First-principles data

At the r²SCAN level, C14 YRu2 shows a magnitude of the spin polarisation of the Fermi-level density of states of 11 %.

At the r²SCAN level, TaVC2 in R-3m shows a magnitude of the spin polarisation of the Fermi-level density of states of 0.0 %.

At the r²SCAN level, tetragonal LiCeBi2 intermetallic in #129 shows a magnitude of the spin polarisation of the Fermi-level density of states of 54 %.

According to r²SCAN, monoclinic uranium copper antimonide UCuSb2 in #11 has a magnitude of the spin polarisation of the Fermi-level density of states of 68 %.

At the r²SCAN level, CeIrGe in Pnma shows a magnitude of the spin polarisation of the Fermi-level density of states of 51 %.